First-principles data

- AgCuF3 (P21/c): r2SCAN B/G 4.45, longitudinal speed of sound 3.95 km/s, speed of sound (transverse waves) 1.64 km/s, average sound velocity 1.86 km/s, TD 238 K, minimum lattice thermal conductivity 0.74 W/m-K
- Ca3TlN (Pm-3m): r2SCAN (remark: metallic, and in good metals electrons carry most of the heat) B/G 1.40, longitudinal speed of sound 4.68 km/s, speed of sound (transverse waves) 2.83 km/s, average sound velocity 3.13 km/s, TD 324 K, minimum lattice thermal conductivity 0.70 W/m-K
- MgHf2Pt9 (P4/mmm): r2SCAN (remark: metallic, and in good metals electrons carry most of the heat) B/G 2.27, longitudinal speed of sound 4.44 km/s, speed of sound (transverse waves) 2.34 km/s, average sound velocity 2.62 km/s, TD 311 K, minimum lattice thermal conductivity 0.81 W/m-K
- In6SbO12 (R-3): r2SCAN (remark: metallic, and in good metals electrons carry most of the heat) B/G 3.74, longitudinal speed of sound 5.73 km/s, speed of sound (transverse waves) 2.54 km/s, average sound velocity 2.87 km/s, TD 370 K, minimum lattice thermal conductivity 1.1 W/m-K